{"formula": "Ta₃W", "case": "(110)-oriented slab, about 9 Å thick, with V for the outermost W", "xc": "HISS", "DOS within ~0.2 eV of EF [states/eV per atom]": 0.809}
{"formula": "CaCu8As4", "sg": "I4/m", "case": "(101) surface, 10.7 Å film", "xc": "PBEsol", "DOS within ~0.2 eV of EF [states/eV per atom]": 0.373}
{"formula": "MgScRhZn(110) slab", "sg": "F-43m", "case": "11.3 Å film", "xc": "BEEF-vdW", "DOS within ~0.2 eV of EF [states/eV per atom]": 0.731}
{"formula": "RuPt(11-20) slab", "sg": "P-6m2", "case": "6.9 Å film", "xc": "PBEsol", "DOS within ~0.2 eV of EF [states/eV per atom]": 1.513}
{"formula": "Ti₇Rh(010) slab", "sg": "Immm", "case": "11.2 Å film", "xc": "r²SCAN+D3(BJ)+SOC", "DOS within ~0.2 eV of EF [states/eV per atom]": 1.395}
{"formula": "TiS", "sg": "P63/mmc", "case": "(11-20) surface, 4.8 Å film", "xc": "HSE06", "DOS within ~0.2 eV of EF [states/eV per atom]": 0.375}
{"formula": "NpOSe(100) slab", "sg": "P4/nmm", "case": "3.8 Å film", "xc": "SOGGA", "remark": "doubtful", "DOS within ~0.2 eV of EF [states/eV per atom]": 2.246, "spin polarisation in the vicinity of the Fermi level [%]": 100}
{"formula": "Zr₃Ti₃Ge₂Si(10-10) slab", "sg": "P-62m", "case": "18.2 Å film", "xc": "HSE06", "DOS within ~0.2 eV of EF [states/eV per atom]": 0.493}
{"formula": "AuSb(110) slab", "sg": "Fm-3m", "case": "10.0 Å film", "xc": "HSE12s", "DOS within ~0.2 eV of EF [states/eV per atom]": 0.576}
{"formula": "Zr₂Ga", "sg": "P6₃/mmc", "xc": "r²SCAN-L", "DOS within ~0.2 eV of EF [states/eV per atom]": 0.941}
{"formula": "CoB(110) slab", "sg": "I4₁/amd", "case": "5.2 Å film", "xc": "r²SCAN", "DOS within ~0.2 eV of EF [states/eV per atom]": 0.622}
{"formula": "CoCu3Al4", "sg": "P4/mmm", "case": "(110) surface, 4.1 Å film", "xc": "r²SCAN+rVV10", "DOS within ~0.2 eV of EF [states/eV per atom]": 0.275, "largest local spin magnetic moment μ_spin [μB]": 1.331}
{"formula": "NbPt₆Ni₂", "sg": "C2/m", "xc": "HSE06", "DOS within ~0.2 eV of EF [states/eV per atom]": 0.628}
{"formula": "D019 Ni₃Sn(10-10) slab", "case": "9.1 Å film", "xc": "vdW-DF3-opt2", "DOS within ~0.2 eV of EF [states/eV per atom]": 1.045}
{"formula": "SrLaPt₂P₂(11-20) slab", "sg": "P-3m1", "case": "4.1 Å film", "xc": "HISS", "remark": "doubtful", "DOS within ~0.2 eV of EF [states/eV per atom]": 0.281}
{"formula": "Ag₇Cu₂(100) slab", "sg": "P-1", "case": "4.8 Å film", "xc": "HISS", "remark": "doubtful: a label or description may not fit the structure that was computed", "DOS within ~0.2 eV of EF [states/eV per atom]": 0.254}